First-principles data

PBEsol on r2SCAN+rVV10 geometries gives a wurtzite Al0.67Sc0.33N(0001) thin-film capacitor with its top and bottom Pt(111) electrodes shorted together (film 8 cation layers thick, zigzag-chain ordering of the rarer cation, fcc Pt coherently strained to the film, abrupt monodomain model, top electrode's interface-facing metal layer fully substituted by W, P pointing toward the bottom interface) (remark: the same calculation in HSE06 missed its lab check) an electron SBH at the interface on the tail side of the polarization vector of 0.49 eV, a conduction-band offset from the electrode Fermi level (P toward the interface) of 1.96 eV, a hole barrier height for polarization directed away from the interface of 2.43 eV and a Φ_p (P pointing toward the interface) of 0.97 eV.
DFT (r2SCAN) gives the recoil ejection of I from the surface of I-modified H-Si(111) (originally one H on each top Si, 2.6 I/nm² in place of H) (I recoil perpendicular to and away from the surface, outermost site, 1 I–Si surface bond, cell area 1.15 nm², 0 K) (remark: Bader's method divides the host's own bonds unreliably) an average Bader charge on the bonded Si neighbours prior to recoil of 0.26 e.
r2SCAN ΔSCF on r2SCAN+rVV10 geometries gives a Cl atom (bonded to Mo) of intact adsorbed MoOCl4 on TaN(100) (cubic, clean, distorted) (coverage 0.65 × 10¹⁴ cm⁻²) (remark: its lab check passed, but had no case like this; the thin slab distorts; the surface is metastable, as it has a lower form; partly dissociated, with a bond stretched by over 18%; the slab is probably too thin, so it may be 0.4 eV off; at best metastable, as a reacted form is lower) a binding energy of the Cl 2p3/2 photoemission line (zero at the Fermi level, calibrated using one measured line) of 197.09 eV.
DFT (r2SCAN) predicts that an O atom (bonded to 2 In and 2 Ga; to 2 In and 1 Ga without the defect; 3.41 Å from the defect) at interstitial H (charge -1; as a hydroxyl; nearest metals In at 2.5 Å, In at 2.5 Å, In at 2.5 Å, Ga at 2.9 Å and Ga at 3.1 Å) in amorphous indium gallium oxide with an atomic In:Ga ratio of 1:2 (remark: such values missed their lab check; a learned potential made the glass; metals trap two of the electrons, and in HSE06 such forms are almost never as stable as charge +1; includes a lasting rearrangement of the glass) has a ¹⁷O quadrupolar coupling constant C_Q of 1.71 MHz and a η_Q of 0.71.